Compound	Space group	Case	Method	Result
Ag2SiO3 (silver metasilicate)	P21/c	temperature: 300	Boltzmann equation in r²SCAN	BTE-calculated mean phonon thermal conductivity κ_ph at 300 K using the r²SCAN functional 1.00 W/mK; smallest principal value of the lattice thermal conductivity tensor at 300 K from the Boltzmann transport equation with r²SCAN 0.70 W/mK; κ_ph anisotropy ratio (max/min, 300 K, r2SCAN-BTE) 1.76; mean fractional phonon linewidth ⟨Γ/ω⟩ at T = 300 K from r²SCAN 5.1 %; off-diagonal share of κ_lat at 300 K with the r2SCAN meta-GGA 53 %
BOF (boron oxyfluoride)	Pca21	gap: G0W0, wavelength: 308, thickness: 500	r²SCAN with independent particles and G0W0's gap, at long wavelengths	zero-frequency IPA refractive index n(0) 1.43; static birefringence Δn (IPA) 0.012
KNa2As	Fm-3m	-	r²SCAN+rVV10	E_form -0.52 eV/atom
CaIr2P2	P3221	-	r²SCAN	G 55 GPa; E 146 GPa